| Crystal | Symmetry | System | Theory | Remark | Surface energy σ [J/m2] |
|---|---|---|---|---|---|
| VRh | Cmmm | (100) surface, 11.5 Å film | PET-OMat-S (machine-learned potential) | - | 2.6 |
| (101̄0)-oriented Hf₆PdGa₂ surface | #189 | 20.2 Å thick layer | LDA | doubtful: it includes the strain energy of another functional's geometry | 2.4 |
| (101)-oriented Pd₅Zn₄Al surface | #123 | 9.0 Å thick layer | HSE06 | doubtful: it includes the strain energy of another functional's geometry | 1.6 |
| (100)-oriented CaTi₂WO₈ surface | #12 | 7.0 Å thick layer | PET-OMAD-S (machine-learned potential) | - | 0.3 |
| (101̄1)-oriented Pd₂Ni₃ surface | #166 | 4.5 Å thick layer | r2SCAN | - | 2.0 |
| (110)-oriented Nb₄WMo₅ surface | #123 | 6.8 Å thick layer | PBEsol | - | 3.1 |
| (101̄0)-oriented FrRb₂Br₃ surface | #164 | 12.8 Å thick layer | HSE06 | - | 0.3 |
| (112̄0)-oriented Li₂CaAg₂As₂ surface | #166 | 11.0 Å thick layer | GAM | doubtful: it includes the strain energy of another functional's geometry | 0.5 |